{"formula": "gaseous OsOCl4", "case": "name: tetrachlorooxoosmium", "xc": "ωB97M-V without VV10//ωB97X-D3(BJ)", "magnitude of the dipole moment [D]": 0.80}
{"formula": "gaseous Ti(N(CH3)2)2(SiH2Cl)Cl", "xc": "ωB97X-D3(BJ)", "permanent electric dipole moment (μ) [D]": 3.44}
{"formula": "gaseous Al(C2H5)2Cl", "xc": "ωB97X-D3(BJ)", "permanent electric dipole moment (μ) [D]": 2.16}
{"formula": "gaseous SiH2(NEt2)2", "xc": "PBE0-D3(BJ)", "magnitude of the dipole moment [D]": 1.05, "orbital energy of the HOMO [eV]": -6.03, "computed H-L gap [eV]": 5.82, "ZPE correction to the electronic energy [kJ mol⁻¹]": 778.3, "standard entropy S° at 298 K [J/(mol K)]": 522, "harmonic vibrational frequency of the most intense IR band [cm-1]": 2179}
{"formula": "gaseous W(CO)4(CNMe)", "case": "name: tetracarbonyl(methyl isocyanide)tungsten", "xc": "ωB97M-V without VV10//ωB97X-D3(BJ)", "magnitude of the dipole moment [D]": 7.70}
{"formula": "gaseous FeO(OH)2", "case": "name: dihydroxooxoiron", "xc": "ωB97M-V without VV10//ωB97X-D3(BJ)", "magnitude of the dipole moment [D]": 0.15}
{"formula": "gaseous PF3", "case": "name: phosphorus trifluoride", "xc": "ωB97M-V without VV10//ωB97X-D3(BJ)", "magnitude of the dipole moment [D]": 1.10, "mean static electronic polarisability [Å³]": 3.90}
{"formula": "gaseous ZrF4(C2H4)", "case": "name: (ethylene)tetrafluorozirconium", "xc": "ωB97M-V without VV10//ωB97X-D3(BJ)", "magnitude of the dipole moment [D]": 3.04}
{"formula": "gaseous Hf(MeCp)(NEt2)3", "xc": "PBE0-D3(BJ)", "magnitude of the dipole moment [D]": 0.61, "orbital energy of the HOMO [eV]": -5.46, "computed H-L gap [eV]": 5.23, "ZPE correction to the electronic energy [kJ mol⁻¹]": 1386.5, "standard entropy S° at 298 K [J/(mol K)]": 770, "harmonic vibrational frequency of the most intense IR band [cm-1]": 3118}
{"formula": "gaseous NiCp(allyl)", "xc": "PBE0-D3(BJ)", "magnitude of the dipole moment [D]": 0.60, "orbital energy of the HOMO [eV]": -5.54, "computed H-L gap [eV]": 4.66, "ZPE correction to the electronic energy [kJ mol⁻¹]": 407.2, "standard entropy S° at 298 K [J/(mol K)]": 379, "harmonic vibrational frequency of the most intense IR band [cm-1]": 802}
{"formula": "isolated K⁰–Xe⁰ atom pair", "case": "for the lowest state found, signed by the polarity of the xenon end", "xc": "scalar-relativistic r2SCAN", "permanent dipole moment (PDM) at R = 2 Å [D]": -0.06, "permanent dipole moment (PDM) at R = 2.2 Å [D]": 1.04, "permanent dipole moment (PDM) at R = 2.4 Å [D]": 1.87, "permanent dipole moment (PDM) at R = 2.6 Å [D]": 2.39, "permanent dipole moment (PDM) at R = 2.8 Å [D]": 2.63, "permanent dipole moment (PDM) at R = 3 Å [D]": 2.67}
{"formula": "gaseous PtH(CH3)2Cl", "xc": "ωB97X-D3(BJ)", "permanent electric dipole moment (μ) [D]": 4.22}
{"formula": "isolated Ar⁰–Br⁰ atom pair", "case": "for the lowest state found, signed by the polarity of the bromine end", "xc": "scalar-relativistic r2SCAN", "permanent dipole moment (PDM) at R = 0.2 Å [D]": -0.96, "permanent dipole moment (PDM) at R = 0.25 Å [D]": -1.37, "permanent dipole moment (PDM) at R = 0.3 Å [D]": -2.77, "permanent dipole moment (PDM) at R = 0.35 Å [D]": -3.23, "permanent dipole moment (PDM) at R = 0.4 Å [D]": -3.45, "permanent dipole moment (PDM) at R = 0.45 Å [D]": -3.85}
{"formula": "gaseous MoCpCl2", "case": "name: dichloro(cyclopentadienyl)molybdenum", "xc": "ωB97M-V without VV10//ωB97X-D3(BJ)", "magnitude of the dipole moment [D]": 6.35}
{"formula": "gaseous AlMe2(NC4H8)", "case": "NC4H8: pyrrolidino", "xc": "PBE0-D3(BJ)", "magnitude of the dipole moment [D]": 0.34, "orbital energy of the HOMO [eV]": -6.16, "computed H-L gap [eV]": 5.77, "ZPE correction to the electronic energy [kJ mol⁻¹]": 500.0, "standard entropy S° at 298 K [J/(mol K)]": 437, "harmonic vibrational frequency of the most intense IR band [cm-1]": 2964}
{"formula": "isolated Pd⁰–La⁰ atom pair", "case": "for the lowest state found, signed by the polarity of the lanthanum end", "xc": "scalar-relativistic r2SCAN", "permanent dipole moment (PDM) at R = 1.4 Å [D]": 6.37, "permanent dipole moment (PDM) at R = 1.5 Å [D]": 6.33, "permanent dipole moment (PDM) at R = 1.6 Å [D]": 6.13, "permanent dipole moment (PDM) at R = 1.8 Å [D]": 3.13, "permanent dipole moment (PDM) at R = 2 Å [D]": 3.20, "permanent dipole moment (PDM) at R = 2.2 Å [D]": 3.52}
{"formula": "gaseous Hf(O)H2", "case": "name: dihydridooxohafnium", "xc": "ωB97M-V without VV10//ωB97X-D3(BJ)", "magnitude of the dipole moment [D]": 5.48}
{"formula": "an isolated pair of neutral Fe and Ta atoms", "case": "lowest electronic state found, positive if the Ta end is positive", "xc": "scalar-relativistic r2SCAN", "permanent dipole moment (PDM) at R = 1.3 Å [D]": 0.27, "permanent dipole moment (PDM) at R = 1.4 Å [D]": 0.51, "permanent dipole moment (PDM) at R = 1.5 Å [D]": 0.77, "permanent dipole moment (PDM) at R = 1.6 Å [D]": 0.99, "permanent dipole moment (PDM) at R = 1.8 Å [D]": 0.67}
{"formula": "isolated P⁰–Se⁰ atom pair", "case": "for the lowest state found, signed by the polarity of the selenium end", "xc": "scalar-relativistic r2SCAN", "permanent dipole moment (PDM) at R = 0.5 Å [D]": -1.37, "permanent dipole moment (PDM) at R = 0.6 Å [D]": 0.06, "permanent dipole moment (PDM) at R = 0.7 Å [D]": 1.55, "permanent dipole moment (PDM) at R = 0.8 Å [D]": 1.73, "permanent dipole moment (PDM) at R = 0.9 Å [D]": 1.69, "permanent dipole moment (PDM) at R = 1 Å [D]": 1.51}
{"formula": "gaseous Hf(OSiF(OSiH3)2)I3", "xc": "ωB97X-D3(BJ)", "permanent electric dipole moment (μ) [D]": 1.39}
{"formula": "gaseous MoBr5", "case": "name: molybdenum pentabromide", "xc": "ωB97M-V without VV10//ωB97X-D3(BJ)", "magnitude of the dipole moment [D]": 1.98}
{"formula": "gaseous Mn2(C8H19N2)2(NEt2)2 (C8H19N2 has SMILES CC[N-]C(C)(C)CN(C)C)", "case": "from the crystal with space group P-1, 2 formula units per primitive cell", "xc": "rev-vdW-DF2", "remark": "the crystal's bond lengths may be wrong, to judge by measurements", "net dipole moment [D]": 0.00, "mean bond length ⟨d(Mn–N)⟩ [Å]": 2.100, "mean bridged Mn-Mn distance [Å]": 2.493}
{"formula": "gaseous [SnF4]2", "xc": "PBE0-D3(BJ)", "magnitude of the dipole moment [D]": 0.01, "orbital energy of the HOMO [eV]": -12.26, "computed H-L gap [eV]": 8.09, "ZPE correction to the electronic energy [kJ mol⁻¹]": 46.5, "standard entropy S° at 298 K [J/(mol K)]": 496, "harmonic vibrational frequency of the most intense IR band [cm-1]": 518}
{"formula": "gaseous AlHCl2", "xc": "PBE0-D3(BJ)", "magnitude of the dipole moment [D]": 1.05, "orbital energy of the HOMO [eV]": -9.34, "computed H-L gap [eV]": 7.85, "ZPE correction to the electronic energy [kJ mol⁻¹]": 25.9, "standard entropy S° at 298 K [J/(mol K)]": 289, "harmonic vibrational frequency of the most intense IR band [cm-1]": 655}